First-principles data

[r2SCAN shifted to the HSE06 gap] Ga2S3 (space group P6122): n(0) = 2.35, electronic part of the relative permittivity (εel) = 5.52, 589 nm refractive index = 2.46, long-wavelength Δn = 0.110, optical birefringence at 589 nm = 0.128, Vd = 17; vs observed: Ga2S3 (β, monoclinic, Cc): size of the birefringence 0.0239 (single crystal); Ga2S3 (γ, F-43m): electronic permittivity 5.8 (298 K, infrared reflectivity)
[r2SCAN+rVV10 shifted to the HSE06 gap] monoclinic Br₆K₂Sn: n(0) = 1.89, electronic part of the relative permittivity (εel) = 3.56, 589 nm refractive index = 1.96, long-wavelength Δn = 0.004, optical birefringence at 589 nm = 0.006, Vd = 13
[r2SCAN+rVV10 shifted to the HSE06 gap] DyK₃Sc₂Te₆ (space group C2/m): n(0) = 2.57, electronic part of the relative permittivity (εel) = 6.60, 589 nm refractive index = 2.96, long-wavelength Δn = 0.225, optical birefringence at 589 nm = 0.470, direct optical absorption onset E_onset at 1 μm⁻¹ = 2.41 eV
[r2SCAN shifted to the HSE06 gap] FeLa₂RaS₅ (space group I4/mcm): n(0) = 3.02, electronic part of the relative permittivity (εel) = 9.15, long-wavelength Δn = 1.372, optical birefringence at 589 nm = 2.111, direct optical absorption onset E_onset at 1 μm⁻¹ = 1.58 eV, computed excess of the optical onset over the energy gap = 0.14 eV
[r2SCAN+rVV10 shifted to the HSE06 gap] BrCsIK (space group R3m): n(0) = 1.68, electronic part of the relative permittivity (εel) = 2.82, 589 nm refractive index = 1.71, long-wavelength Δn = 0.009, optical birefringence at 589 nm = 0.010, Vd = 31
[r2SCAN shifted to the HSE06 gap] Eu₂O₈SrV₂ (space group R3̄m): n(0) = 2.43, electronic part of the relative permittivity (εel) = 5.90, 589 nm refractive index = 2.99, long-wavelength Δn = 0.312, optical birefringence at 589 nm = 0.881, direct optical absorption onset E_onset at 1 μm⁻¹ = 1.73 eV
[r2SCAN shifted to the HSE06 gap] LuP₃Zn₃ (space group P6₃/mmc): n(0) = 3.29, electronic part of the relative permittivity (εel) = 10.8, 589 nm refractive index = 3.87, long-wavelength Δn = 0.027, optical birefringence at 589 nm = 0.031, direct optical absorption onset E_onset at 1 μm⁻¹ = 2.24 eV
[r2SCAN+rVV10 shifted to the HSE06 gap] CCl₂DyGd (space group P3m1): n(0) = 2.64, electronic part of the relative permittivity (εel) = 6.99, 589 nm refractive index = 2.43, long-wavelength Δn = 0.413, optical birefringence at 589 nm = 0.150, direct optical absorption onset E_onset at 1 μm⁻¹ = 1.31 eV
[r2SCAN+rVV10 shifted to the HSE06 gap] RuHBrCl6 (space group C2): n(0) = 2.24, electronic part of the relative permittivity (εel) = 5.02, 589 nm refractive index = 2.09, long-wavelength Δn = 0.618, optical birefringence at 589 nm = 0.396, direct optical absorption onset E_onset at 1 μm⁻¹ = 1.62 eV
[r2SCAN shifted to the HSE06 gap] GaMoO₆Pa (space group P4₂nm): n(0) = 2.56, electronic part of the relative permittivity (εel) = 6.56, 589 nm refractive index = 2.44, long-wavelength Δn = 0.192, optical birefringence at 589 nm = 0.021, direct optical absorption onset E_onset at 1 μm⁻¹ = 1.70 eV
[r2SCAN+rVV10 shifted to the HSE06 gap] Cs₃NpS₆Y₂ (space group C2/m): n(0) = 2.22, electronic part of the relative permittivity (εel) = 4.92, 589 nm refractive index = 2.44, long-wavelength Δn = 0.148, optical birefringence at 589 nm = 0.320, direct optical absorption onset E_onset at 1 μm⁻¹ = 1.93 eV
[r2SCAN shifted to the HSE06 gap] B₄LaO₁₂Tl₃ (space group R32): n(0) = 1.91, electronic part of the relative permittivity (εel) = 3.66, 589 nm refractive index = 1.96, long-wavelength Δn = 0.100, optical birefringence at 589 nm = 0.117, Vd = 26